Calculated properties

diffusion of the pair of substitutional Mg and a vacancy on Al sites along the Σ3 (112)[1-10] symmetric tilt grain boundary in L12 Al3Sc
functional: DFT-PBEsol
remark: not checked against measurements
migration activation energy Ea,m parallel to [1-10]: 1.30 eV
migration activation energy Ea,m parallel to [11-1]: 1.28 eV
lowest-direction migration energy relative to bulk: 0.27 eV
migration barrier in the easiest direction minus the bulk's, plus the segregation energy: -0.27 eV

TaB2 (tantalum diboride) [P6/mmm, hexagonal], Mn interstitial migration
functional: PBEsol on r2SCAN geometries
remark: not checked against measurements
migration barrier within the (001) plane: 2.48 eV
migration barrier in all three dimensions: 3.07 eV
highest saddle-point energy along the Mn diffusion path relative to bulk Mn: 7.74 eV
energy of the true interstitial relative to the lowest-energy configuration, in which it occupies a host site: 2.40 eV
migration barrier for purely interstitial diffusion, without occupying a host lattice site: 0.08 eV

monoclinic zirconium(IV) oxide, Fe interstitial migration, path: the lowest for long-range travel within one plane, charge 0
functional: DFT-PBEsol
remark: not checked against measurements
migration barrier Em: 2.22 eV
pressure derivative of the migration barrier, dE_m/dP: 6.6 Å^3

TaC (tantalum(IV) carbide) [Fm-3m, cubic], Rh diffusion by exchange with a vacancy, on C's site, paired with a vacancy of C
functional: DFT-r2SCAN
remark: not checked against measurements; activation energies built on it missed their lab check
migration barrier in all three dimensions: 3.09 eV
peak energy of the highest impurity–vacancy exchange step, measured from the most strongly bound impurity–vacancy pair: 2.09 eV

MoSi2 (moly disilicide) [I4/mmm, tetragonal], In interstitial migration
functional: DFT-r2SCAN
remark: not checked against measurements; a lower, disordered structure isn't counted
migration barrier within the (001) plane: 2.04 eV
upper limit on the migration energy for diffusion in all three dimensions: 3.64 eV

TaN (tantalum(III) nitride) [P-6m2, hexagonal], Na interstitial migration
functional: optB86b-vdW on r2SCAN geometries
remark: not checked against measurements
energy barrier for migration parallel to [001]: 2.92 eV
migration barrier in all three dimensions: 3.08 eV
highest saddle-point energy along the Na diffusion path relative to bulk Na: 13.73 eV

MoP (molybdenum monophosphide) [P-6m2, hexagonal], Ni interstitial migration
functional: DFT-r2SCAN
remark: not checked against measurements
energy barrier for migration parallel to [001]: 2.09 eV
upper limit on the migration energy for diffusion in all three dimensions: 3.44 eV
highest saddle-point energy along the Ni diffusion path relative to bulk Ni: 4.19 eV

diffusion of the pair of substitutional Ti and a vacancy on Si sites along the (110) twin boundary in MnP-type NiSi
functional: RPBE
remark: not checked against measurements
migration activation energy Ea,m parallel to [001]: 1.89 eV
migration activation energy Ea,m parallel to [1-10]: 1.89 eV
lowest-direction migration energy relative to bulk: 0.83 eV
migration barrier in the easiest direction minus the bulk's, plus the segregation energy: -0.48 eV

Mo3Al [Pm-3n, cubic], Ga diffusion by exchange with a vacancy, starting from Ga on Mo's site and a vacancy of Mo, whose lowest pair has Ga moved to Al's site
functional: RPBE on r2SCAN geometries
remark: not checked against measurements; an upper bound; activation energies built on it missed their lab check
migration barrier in all three dimensions: 3.12 eV
peak energy of the highest impurity–vacancy exchange step, measured from the most strongly bound impurity–vacancy pair: 1.87 eV

NbSi2 [P6222], Ir migration by the vacancy mechanism, on Nb's site, paired with a vacancy of Nb
functional: optB86b-vdW on r2SCAN geometries
remark: not checked against measurements; an upper bound; activation energies built on it missed their lab check
energy barrier for migration parallel to [010]: 4.85 eV
upper limit on the migration energy for diffusion in all three dimensions: 5.00 eV
peak energy of the highest impurity–vacancy exchange step, measured from the most strongly bound impurity–vacancy pair: 4.18 eV

TiSi (titanium monosilicide) [Pnma, orthorhombic], Ta interstitial migration, axes b < c < a
functional: PBEsol on r2SCAN geometries
remark: not checked against measurements
migration barrier within the (100) plane: 1.71 eV
migration barrier in all three dimensions: 1.80 eV
highest saddle-point energy along the Ta diffusion path relative to bulk Ta: 7.11 eV

MoN [Pnma], Re migration by the interstitial mechanism, axes b < c < a
functional: DFT-r2SCAN
remark: not checked against measurements; the perfect host can distort, which makes this less sure
energy barrier for migration parallel to [010]: 3.44 eV
upper limit on the migration energy for diffusion in all three dimensions: 3.48 eV
highest saddle-point energy along the Re diffusion path relative to bulk Re: 11.81 eV

RuAl (ruthenium monoaluminide) [Pm-3m, cubic], Os diffusion by exchange with a vacancy, on Ru's site, paired with a vacancy of Ru
functional: RPBE on r2SCAN geometries
remark: not checked against measurements; activation energies built on it missed their lab check
migration barrier in all three dimensions: 2.39 eV
peak energy of the highest impurity–vacancy exchange step, measured from the most strongly bound impurity–vacancy pair: 2.39 eV

NbB2 (niobium diboride) [P6/mmm, hexagonal], Be diffusion by exchange with a vacancy, on Nb's site, paired with a vacancy of Nb
functional: PBEsol on r2SCAN geometries
remark: not checked against measurements; activation energies built on it missed their lab check
migration barrier within the (001) plane: 5.40 eV
upper limit on the migration energy for diffusion in all three dimensions: 7.16 eV
peak energy of the highest impurity–vacancy exchange step, measured from the most strongly bound impurity–vacancy pair: 5.40 eV

CoSi2 (cobalt disilicide) [Fm-3m, cubic], Be diffusion by exchange with a vacancy, on Si's site, paired with a vacancy of Si
functional: optB86b-vdW on r2SCAN geometries
remark: not checked against measurements; an upper bound; activation energies built on it missed their lab check
migration barrier in all three dimensions: 1.48 eV
peak energy of the highest impurity–vacancy exchange step, measured from the most strongly bound impurity–vacancy pair: 0.96 eV

OsAl [Pm-3m], In migration by the vacancy mechanism, on Al's site, paired with a vacancy of Al
functional: RPBE on r2SCAN geometries
remark: not checked against measurements; an upper bound; activation energies built on it missed their lab check
migration barrier in all three dimensions: 3.94 eV
peak energy of the highest impurity–vacancy exchange step, measured from the most strongly bound impurity–vacancy pair: 3.38 eV